DFT results

[optB88-vdW//rev-vdW-DF2] Ta adlayer on the Si-terminated TaSi2(10-12) surface, in-plane cell area 1.53 nm² (remark: not checked against measurements; at best metastable in rev-vdW-DF2; lies above a mixture of thinner and denser layers in rev-vdW-DF2; may be far too high, as forms that rebuild the surface were set aside): E_form per adsorbate (mean, 7.9 nm⁻², μ_Ta = bulk Ta) = 0.53 eV
[rev-vdW-DF2] N adlayer on the Al-terminated Al3Ti(110) surface, in-plane cell area 1.4 nm² (remark: not checked against measurements; the surface itself rearranges; lies above a mixture of thinner and denser layers in rev-vdW-DF2; may be far too high, as forms that rebuild the surface were set aside): average formation energy per adsorbate with respect to N2 gas, 10.7 adsorbates/nm² = -1.58 eV, average formation energy per adsorbate with respect to N2 gas, 13.6 adsorbates/nm² = -1.55 eV
[rev-vdW-DF2] Al-terminated Al3Ta(110) with an adlayer of CN, in-plane cell area 1.4 nm² (remark: not checked against measurements; the surface itself rearranges; lies above a mixture of thinner and denser layers in rev-vdW-DF2): adlayer formation energy per adsorbate at 2.9 nm⁻², from CH4(g), NH3(g) and H2(g) = 2.13 eV
[RPBE//rev-vdW-DF2] Si-terminated Mo3Si(110) with an adlayer of SiH3, in-plane cell area 1.35 nm² (remark: not checked against measurements; lies above a mixture of thinner and denser layers in rev-vdW-DF2): adlayer formation energy per adsorbate at 7.4/nm², with gaseous SiH4 and H2 as reference states = 0.18 eV
[r2SCAN+rVV10//rev-vdW-DF2] an adlayer of OH on Si-terminated Mo5Si3(110), 1.01 nm² cell (remark: not checked against measurements): adlayer formation energy per adsorbate at 1.0/nm², with gaseous H2O and H2 as reference states = -1.08 eV, adlayer formation energy per adsorbate at 4.0/nm², with gaseous H2O and H2 as reference states = -1.02 eV, adlayer formation energy per adsorbate at 6.0/nm², with gaseous H2O and H2 as reference states = -1.00 eV, adlayer formation energy per adsorbate at 8.0/nm², with gaseous H2O and H2 as reference states = -1.00 eV, adlayer formation energy per adsorbate at 9.9/nm², with gaseous H2O and H2 as reference states = -1.00 eV, adlayer formation energy per adsorbate at 11.9/nm², with gaseous H2O and H2 as reference states = -0.97 eV
[rev-vdW-DF2] atomic fluorine overlayer on the silicon-terminated (210) face of TiSi (unit cell with b < c < a), in-plane cell area 0.97 nm² (remark: not checked against measurements; lies above a mixture of thinner and denser layers in rev-vdW-DF2): average formation energy per adsorbate with respect to F2 gas, 6.2 adsorbates/nm² = -3.89 eV, average formation energy per adsorbate with respect to F2 gas, 8.2 adsorbates/nm² = -3.81 eV, average formation energy per adsorbate with respect to F2 gas, 10.3 adsorbates/nm² = -3.76 eV, average formation energy per adsorbate with respect to F2 gas, 12.3 adsorbates/nm² = -3.74 eV
[rev-vdW-DF2] adlayer of tmm on Ru(10-11), 0.93 nm² cell, tmm: trimethylenemethane (remark: a forced packing, past saturation): adlayer formation energy per adsorbate at 5.4/nm², with gaseous CH4 and H2 as reference states = 3.90 eV
[r2SCAN+rVV10//rev-vdW-DF2] layer of N atoms adsorbed on Sc/Si-terminated ScSi(010) (lattice constants c < a < b), in-plane cell area 1.16 nm² (remark: not checked against measurements; lies above a mixture of thinner and denser layers in rev-vdW-DF2): average formation energy per adsorbate with respect to N2 gas, 3.4 adsorbates/nm² = -1.28 eV, average formation energy per adsorbate with respect to N2 gas, 5.2 adsorbates/nm² = -1.23 eV
[rev-vdW-DF2] surface-bound CN on the (110) facet of molybdenum, in-plane cell area 1.12 nm²: adlayer formation energy per adsorbate at 6.2 nm⁻², from CH4(g), NH3(g) and H2(g) = 0.73 eV, adlayer formation energy per adsorbate at 7.1 nm⁻², from CH4(g), NH3(g) and H2(g) = 0.79 eV
[rev-vdW-DF2] an adlayer of Al(CH3) on Ni(111), 0.85 nm² cell (remark: not checked against measurements; at best metastable in rev-vdW-DF2; lies above a mixture of thinner and denser layers in rev-vdW-DF2): mean formation energy per adsorbate at 11.8 per nm², against Al(s), CH4(g) and H2(g) = -0.06 eV
[RPBE//rev-vdW-DF2] adlayer of atomic N on Al-terminated D023-ZrAl3(110), in-plane cell area 1.47 nm² (remark: not checked against measurements): average formation energy per adsorbate with respect to N2 gas, 0.7 adsorbates/nm² = -0.92 eV, average formation energy per adsorbate with respect to N2 gas, 2.0 adsorbates/nm² = -0.82 eV
[RPBE//rev-vdW-DF2] an adlayer of BH on Cu(111), 0.9 nm² cell: adlayer formation energy per adsorbate at 1.1/nm², with gaseous BH3 and H2 as reference states = -0.01 eV, adlayer formation energy per adsorbate at 6.7/nm², with gaseous BH3 and H2 as reference states = -0.75 eV, adlayer formation energy per adsorbate at 11.1/nm², with gaseous BH3 and H2 as reference states = -0.73 eV, adlayer formation energy per adsorbate at 15.5/nm², with gaseous BH3 and H2 as reference states = -0.66 eV, adlayer formation energy per adsorbate at 18.9/nm², with gaseous BH3 and H2 as reference states = -0.60 eV
[optB88-vdW//rev-vdW-DF2] surface-bound CH3O on the (211) facet of rhodium, in-plane cell area 1.07 nm² (remark: the surface itself rearranges; lies above a mixture of thinner and denser layers in rev-vdW-DF2): adlayer formation energy per adsorbate at 11.2 nm⁻², from CH4(g), H2O(g) and H2(g) = 1.28 eV
[r2SCAN+rVV10//rev-vdW-DF2] adlayer of MeCp on Hf/N-terminated HfN(100), in-plane cell area 1.54 nm² (remark: not checked against measurements; the program warned about an electronic state): adlayer formation energy per adsorbate at 3.9/nm², with gaseous CH4 and H2 as reference states = 5.72 eV, adlayer formation energy per adsorbate at 4.5/nm², with gaseous CH4 and H2 as reference states = 6.04 eV
[optB88-vdW//rev-vdW-DF2] an adlayer of atomic I on Al-terminated γ-TiAl(110), 1.37 nm² cell (remark: not checked against measurements; the surface itself rearranges; at best metastable in rev-vdW-DF2; lies above a mixture of thinner and denser layers in rev-vdW-DF2): average formation energy per adsorbate with respect to I2 gas, 5.8 adsorbates/nm² = -1.50 eV
[r2SCAN+rVV10//rev-vdW-DF2] adlayer of TaCp on N-terminated ε-TaN(10-11), in-plane cell area 1.96 nm² (remark: not checked against measurements; a forced packing, past saturation): mean formation energy per adsorbate at 4.6 per nm², against Ta(s), CH4(g) and H2(g) = 5.20 eV, mean formation energy per adsorbate at 5.1 per nm², against Ta(s), CH4(g) and H2(g) = 5.63 eV
[rev-vdW-DF2] Co/Si-terminated CoSi2(110) with an adlayer of Cl atoms, in-plane cell area 1.21 nm² (remark: not checked against measurements): average formation energy per adsorbate with respect to Cl2 gas, 0.8 adsorbates/nm² = -1.96 eV, average formation energy per adsorbate with respect to Cl2 gas, 3.3 adsorbates/nm² = -1.96 eV, average formation energy per adsorbate with respect to Cl2 gas, 4.9 adsorbates/nm² = -1.94 eV, average formation energy per adsorbate with respect to Cl2 gas, 6.6 adsorbates/nm² = -1.94 eV, average formation energy per adsorbate with respect to Cl2 gas, 8.2 adsorbates/nm² = -1.90 eV, average formation energy per adsorbate with respect to Cl2 gas, 9.9 adsorbates/nm² = -1.87 eV
[rev-vdW-DF2] surface-bound Al(CH3) on the (111) facet of platinum, in-plane cell area 1.29 nm² (remark: not checked against measurements): mean formation energy per adsorbate at 0.8 per nm², against Al(s), CH4(g) and H2(g) = -2.00 eV, mean formation energy per adsorbate at 3.1 per nm², against Al(s), CH4(g) and H2(g) = -1.93 eV, mean formation energy per adsorbate at 4.7 per nm², against Al(s), CH4(g) and H2(g) = -1.90 eV, mean formation energy per adsorbate at 6.2 per nm², against Al(s), CH4(g) and H2(g) = -1.84 eV, mean formation energy per adsorbate at 7.8 per nm², against Al(s), CH4(g) and H2(g) = -1.69 eV, mean formation energy per adsorbate at 8.6 per nm², against Al(s), CH4(g) and H2(g) = -1.58 eV
[RPBE//rev-vdW-DF2] CH adsorbed on Al/Sc-terminated Al3Sc(111), in-plane cell area 1.16 nm² (remark: not checked against measurements; lies above a mixture of thinner and denser layers in rev-vdW-DF2): adlayer formation energy per adsorbate at 5.2/nm², with gaseous CH4 and H2 as reference states = 1.59 eV
[r2SCAN+rVV10//rev-vdW-DF2] an adlayer of Cp on Si-terminated MnP-type RhSi(011) (axes b < a < c), 1.58 nm² cell (remark: not checked against measurements): adlayer formation energy per adsorbate at 5.1/nm², with gaseous CH4 and H2 as reference states = 6.21 eV
[optB88-vdW//rev-vdW-DF2] adlayer of Cp on Ni/Si-terminated NiSi(010) (axes b < a < c), in-plane cell area 1.73 nm² (remark: not checked against measurements): adlayer formation energy per adsorbate at 4.0/nm², with gaseous CH4 and H2 as reference states = 5.17 eV
[r2SCAN+rVV10//rev-vdW-DF2] an adlayer of SiH on Si-terminated NiSi2(111), 1.15 nm² cell (remark: not checked against measurements; at best metastable in rev-vdW-DF2): adlayer formation energy per adsorbate at 11.3/nm², with gaseous SiH4 and H2 as reference states = -0.16 eV
[rev-vdW-DF2] surface-bound HCOO on the (0001) facet of cobalt, in-plane cell area 0.85 nm² (remark: not checked against measurements): adlayer formation energy per adsorbate at 1.2 nm⁻², from H2O(g), CH4(g) and H2(g) = 1.01 eV, adlayer formation energy per adsorbate at 2.4 nm⁻², from H2O(g), CH4(g) and H2(g) = 0.99 eV, adlayer formation energy per adsorbate at 3.5 nm⁻², from H2O(g), CH4(g) and H2(g) = 0.99 eV, adlayer formation energy per adsorbate at 4.7 nm⁻², from H2O(g), CH4(g) and H2(g) = 0.97 eV, adlayer formation energy per adsorbate at 5.9 nm⁻², from H2O(g), CH4(g) and H2(g) = 1.03 eV, adlayer formation energy per adsorbate at 7.1 nm⁻², from H2O(g), CH4(g) and H2(g) = 1.07 eV
[r2SCAN+rVV10//rev-vdW-DF2] adsorbed layer of N atoms on Si-terminated C54-TiSi2(111), in-plane cell area 1.36 nm² (remark: not checked against measurements; the surface itself rearranges): average formation energy per adsorbate with respect to N2 gas, 17.6 adsorbates/nm² = -1.37 eV, average formation energy per adsorbate with respect to N2 gas, 20.6 adsorbates/nm² = -1.39 eV
[r2SCAN+rVV10//rev-vdW-DF2] atomic nitrogen overlayer on the iridium (211) surface, in-plane cell area 1.09 nm² (remark: the surface itself rearranges; at best metastable in rev-vdW-DF2): average formation energy per adsorbate with respect to N2 gas, 19.2 adsorbates/nm² = 0.89 eV
[RPBE//rev-vdW-DF2] Al/Ni-terminated NiAl(110) with an adlayer of O atoms, in-plane cell area 0.94 nm² (remark: not checked against measurements; lies above a mixture of thinner and denser layers in rev-vdW-DF2): average formation energy per adsorbate with respect to O2 gas, 6.4 adsorbates/nm² = -2.99 eV
[optB88-vdW//rev-vdW-DF2] an adlayer of CHC on Si-terminated NbSi2(10-12), 1.53 nm² cell (remark: not checked against measurements): adlayer formation energy per adsorbate at 0.7/nm², with gaseous CH4 and H2 as reference states = 2.09 eV, adlayer formation energy per adsorbate at 2.6/nm², with gaseous CH4 and H2 as reference states = 2.26 eV, adlayer formation energy per adsorbate at 3.3/nm², with gaseous CH4 and H2 as reference states = 2.31 eV, adlayer formation energy per adsorbate at 3.9/nm², with gaseous CH4 and H2 as reference states = 2.40 eV
[optB88-vdW//rev-vdW-DF2] an adlayer of (CH3)3CN on Si-terminated hexagonal MoSi2(10-11), 1.78 nm² cell (remark: not checked against measurements; the surface itself rearranges; at best metastable in rev-vdW-DF2; may be far too high, as forms that rebuild the surface were set aside): adlayer formation energy per adsorbate at 5.1 nm⁻², from CH4(g), NH3(g) and H2(g) = 3.15 eV
[rev-vdW-DF2] CN/PtSi(011), Si-terminated (axes b < a < c), in-plane cell area 1.58 nm² (remark: not checked against measurements): adlayer formation energy per adsorbate at 0.6 nm⁻², from CH4(g), NH3(g) and H2(g) = 2.29 eV, adlayer formation energy per adsorbate at 2.5 nm⁻², from CH4(g), NH3(g) and H2(g) = 2.35 eV, adlayer formation energy per adsorbate at 5.1 nm⁻², from CH4(g), NH3(g) and H2(g) = 2.43 eV, adlayer formation energy per adsorbate at 10.1 nm⁻², from CH4(g), NH3(g) and H2(g) = 2.89 eV
[RPBE//rev-vdW-DF2] tetragonal WSi2(112) slab with Si termination and a (CH3)3CN adsorbate layer, in-plane cell area 1.66 nm² (remark: not checked against measurements): adlayer formation energy per adsorbate at 0.6 nm⁻², from CH4(g), NH3(g) and H2(g) = 3.63 eV, adlayer formation energy per adsorbate at 1.2 nm⁻², from CH4(g), NH3(g) and H2(g) = 3.67 eV, adlayer formation energy per adsorbate at 1.8 nm⁻², from CH4(g), NH3(g) and H2(g) = 3.77 eV, adlayer formation energy per adsorbate at 2.4 nm⁻², from CH4(g), NH3(g) and H2(g) = 3.83 eV, adlayer formation energy per adsorbate at 4.2 nm⁻², from CH4(g), NH3(g) and H2(g) = 4.84 eV
[r2SCAN+rVV10//rev-vdW-DF2] an adlayer of CH3O on Al-terminated θ-CuAl2(001), 1.46 nm² cell (remark: not checked against measurements; the surface itself rearranges; may be far too high, as forms that rebuild the surface were set aside): adlayer formation energy per adsorbate at 9.6 nm⁻², from CH4(g), H2O(g) and H2(g) = -0.21 eV, adlayer formation energy per adsorbate at 10.9 nm⁻², from CH4(g), H2O(g) and H2(g) = -0.07 eV
[optB88-vdW//rev-vdW-DF2] an adlayer of atomic Ni on Ni-terminated δ-Ni2Si(100) (axes b < a < c), 1.05 nm² cell (remark: not checked against measurements; lies above a mixture of thinner and denser layers in rev-vdW-DF2; the program warned about an electronic state): E_form per adsorbate (mean, 15.3 nm⁻², μ_Ni = bulk Ni) = 0.27 eV